{"compound": "bismuth zinc titanate (Bi2ZnTiO6)", "space_group": "P4mm", "method": "DFT (r2SCAN)", "nearest-neighbour bond length d(Ti–O) [Å]": 1.77, "nearest-neighbour bond length d(Zn–O) [Å]": 1.88, "nearest-neighbour bond length d(Bi–O) [Å]": 2.30}
{"compound": "AgW(PO4)2", "space_group": "C2/m", "method": "r2SCAN+U", "enthalpy of formation [eV atom⁻¹]": -2.08}
{"compound": "La4Fe3In16", "space_group": "P4/mmm", "method": "DFT (r2SCAN)", "electric field gradient (EFG) Vzz at lanthanum nuclei [×10²¹ V/m²]": -2.46, "(Vxx − Vyy)/Vzz at the La site": 0.95, "La quadrupolar coupling magnitude [MHz]": 12.3, "highest pure quadrupole resonance frequency of lanthanum [MHz]": 2.37}
{"compound": "NaAc(TeO3)2", "space_group": "C2/c", "method": "DFT (r2SCAN)", "electric field gradient (EFG) Vzz at sodium nuclei [×10²¹ V/m²]": -1.68, "(Vxx − Vyy)/Vzz at the Na site": 0.02, "Na quadrupolar coupling magnitude [MHz]": 4.22, "highest pure quadrupole resonance frequency of sodium [MHz]": 2.11, "electric field gradient (EFG) Vzz at actinium nuclei [×10²¹ V/m²]": 13.4, "(Vxx − Vyy)/Vzz at the Ac site": 0.39}
{"compound": "ScFe2BP", "space_group": "I4mm", "method": "DFT (r2SCAN)", "nearest-neighbour bond length d(B–P) [Å]": 1.97, "nearest-neighbour bond length d(Fe–B) [Å]": 2.20, "nearest-neighbour bond length d(Sc–B) [Å]": 2.69}
{"compound": "KFeScS3", "space_group": "P2_1/m", "method": "DFT (r2SCAN)", "effective mass of electrons [m₀]": 19.00}
{"compound": "KAc5S8", "space_group": "I-4", "method": "r2SCAN+rVV10", "average volume of potassium atoms by Bader partitioning [Å³]": 18.6, "average volume of actinium atoms by Bader partitioning [Å³]": 23.8, "average volume of sulfur atoms by Bader partitioning [Å³]": 29.0}
{"compound": "LaY3Bi4", "space_group": "Cmmm", "method": "r2SCAN+rVV10", "ρλ along the worst axis [×10⁻¹⁶ Ω m²]": 104}